Simulation summary

Formula & Case & Functional & Remark & Log10 of the forward rate constant in s⁻¹ (200 °C) & Log10 of the forward rate constant in s⁻¹ (300 °C) & Log10 of the forward rate constant in s⁻¹ (400 °C) \\
\hline
reaction Mo(C6H6)2* → Mo(cyclo[CCHCHCHCHCH])(C6H6)* + H* on Mo(110) precovered with 1.1 C6H6 per nm² & surface cell area 1.75 nm² & harmonic transition-state theory on r2SCAN+rVV10//rev-vdW-DF2 & the same calculation in rev-vdW-DF2 missed its lab check on clean surfaces' barriers; may be too fast, as any rise to the separated fragments isn't counted & 6.4 & 7.6 & 8.4 \\
reaction Ru(acac)3* → Ru(acac)2* + acac* on Ru(0001) precovered with 0.6 acac per nm² & 1.59 nm² cell, acac: acetylacetonate & harmonic transition-state theory on r2SCAN+rVV10//rev-vdW-DF2 & the same calculation in rev-vdW-DF2 missed its lab check on clean surfaces' barriers; the barrier may be too high, as the path starts above the reactants' lowest state; DFT didn't follow the whole path; may be too fast, as any rise to the separated fragments isn't counted & 0.1 & 2.3 & 3.8 \\